a Si dangling bond (backed by two Si and one O) with added S near the interface of HfO2/SiO2 on Si(001) (0.5 Å into the Si from interface 4, the lower (001) face of Si against SiO2) was studied in DFT (r2SCAN) (remark: one site in one model; shallow levels aren't counted; a lower structure may be missing; the passivant also bonds to other atoms; its rebonding leaves an atom further out short of a bond; its depth differs with its charge), where its charge state of lowest formation energy with EF at the silicon valence band edge equals 0.00 e and its equilibrium charge state at EF = EC in Si equals -1 e.
an O vacancy with added H near the interface of SiO2 on Si(001) (0.5 Å into the amorphous SiO2 from interface 1) was studied in TASK (remark: one site in one model; shallow levels aren't counted), where its charge state of lowest formation energy with EF at the silicon valence band edge equals 1 e and its equilibrium charge state at EF = EC in Si equals -1 e.